Simulation summary

Q: What does r2SCAN+rVV10 give for one Zr atom on a free-standing octahedral (1T) HfSe2 monolayer missing one Se atom from the upper face and a nearest Se atom from the lower face (at its deepest site)?
A: The distance of the atom from the monolayer mid-plane is 1.93 Å, the q_Bader(Zr) is 0.55 e, the shortest Zr–Se distance d_min is 2.66 Å and the shortest Zr–Hf distance d_min is 2.87 Å.

Task: estimate the r2SCAN+rVV10 result for one Rh atom on free-standing monolayer 1T-ZrS2 with two S vacancies, one in each face and as close as they can be (at the transition state for passing through).
Answer: distance of the atom from the monolayer mid-plane 0.82 Å and deformation energy of the sheet 0.66 eV

Q: What does r2SCAN+rVV10 give for Hf adatom on a free-standing 1H-MoSe2 monolayer with two neighbouring V_Se2 column vacancies, top and bottom Se missing in each (where it lands) (remark: this method missed its lab check)?
A: The distance of the atom from the monolayer mid-plane is 1.79 Å.

Task: estimate the r2SCAN+rVV10 result for one F atom on suspended 1H-WSe2 monolayer with a closest-spaced top–bottom pair of Se vacancies (at the transition state for passing through) (remark: bonds of the sheet break open).
Answer: guest–midplane distance 0.32 Å, q_Bader(F) -0.76 e, m_F within the PAW augmentation sphere 0.01 μ_B, smallest separation between the guest fluorine and any tungsten atom of the host sheet 2.01 Å, maximum atomic displacement Δr_max within the membrane 0.79 Å and sheet deformation energy 3.30 eV

Q: What does r2SCAN+rVV10 give for one Re atom on a free-standing octahedral (1T) HfSe2 monolayer missing one Se atom from the upper face and a nearest Se atom from the lower face (where it lands) (remark: this method missed its lab check)?
A: The distance of the atom from the monolayer mid-plane is 1.39 Å.

Task: estimate the r2SCAN+rVV10 result for single H atom on free-standing 1L h-BN with a four-atom vacancy of one B plus its three first neighbours (where it lands) (remark: bonds of the sheet break open).
Answer: guest–midplane distance 0.97 Å, q_Bader(H) -0.64 e, m_H within the PAW augmentation sphere 0.03 μ_B, smallest separation between the guest hydrogen and any boron atom of the host sheet 1.21 Å, maximum atomic displacement Δr_max within the membrane 0.44 Å and total magnetic moment 1 μ_B

Task: estimate the r2SCAN+rVV10 result for one O atom on freestanding h-BN monolayer with a 6-atom vacancy cluster (one hexagon) (where it lands).
Answer: guest–midplane distance 0.07 Å, q_Bader(O) -0.88 e, m_O within the PAW augmentation sphere 0.00 μ_B, smallest separation between the guest oxygen and any boron atom of the host sheet 1.49 Å, smallest separation between the guest oxygen and any nitrogen atom of the host sheet 1.50 Å and maximum atomic displacement Δr_max within the membrane 0.47 Å

Task: estimate the r2SCAN+rVV10 result for one O atom on free-standing graphene with a divacancy whose 4 rim atoms are replaced by O (at the transition state for passing through) (remark: bonds of the sheet break open; changing places with one of the sheet's atoms may be far easier; changing places with one of the sheet's atoms is probably far easier).
Answer: guest–midplane distance 1.55 Å, q_Bader(O) -1.08 e, m_O within the PAW augmentation sphere 0.00 μ_B, smallest separation between the guest oxygen and any carbon atom of the host sheet 1.22 Å, maximum atomic displacement Δr_max within the membrane 2.19 Å and sheet deformation energy 4.34 eV

Task: estimate the r2SCAN+rVV10 result for one Br atom on free-standing graphene with a 21.8° tilt boundary of pentagons and heptagons (at the transition state for passing through) (remark: bonds of the sheet break open).
Answer: guest–midplane distance 0.08 Å, q_Bader(Br) 0.56 e, m_Br within the PAW augmentation sphere 0.00 μ_B, smallest separation between the guest bromine and any carbon atom of the host sheet 1.90 Å, maximum atomic displacement Δr_max within the membrane 2.14 Å and sheet deformation energy 12.00 eV

Q: What does r2SCAN+rVV10 give for single Mg atom on freestanding pristine monolayer InSe (at its deepest site) (remark: a lower state that displaces an atom of the sheet isn't counted)?
A: The distance of the atom from the monolayer mid-plane is 3.75 Å.